LAK on r2SCAN geometries run on a-InGaZnO4 at a low density of 5.53 g/cm³, In atom (bonded to 5 O; 2.62 Å from the defect) at interstitial H (charge +1; as a hydroxyl; nearest metals In at 2.6 Å, In at 2.6 Å, Ga at 2.8 Å, Zn at 3.1 Å and In at 3.1 Å) (remark: such values missed their lab check, which had only other elements; a learned potential made the glass; includes a lasting rearrangement of the glass) finished: ¹¹⁵In nuclear quadrupole coupling constant (C_Q) = 279 MHz
ωB97M-V/C-PCM//B3LYP-D4 run on the aqueous cleavage of the Si-N bond of Si(NHSiH3)2F-NHSiH3 (a cluster model of silicon nitride) by water (helped by ethylenediamine), 3 further explicit waters, etchant at 1 mol/L, associative path (remark: this method missed its lab check; ωB97M-V's Si-N barriers are far below those from measured etch rates) finished: Gibbs free energy of activation ΔG‡ at 25 °C for the greatest climb from the reactants or any previously reached minimum = 48.0 kJ/mol, log10 of the pseudo-first-order Eyring rate constant per bond in s⁻¹ at 25 °C and 1 mol/L etchant = 4.4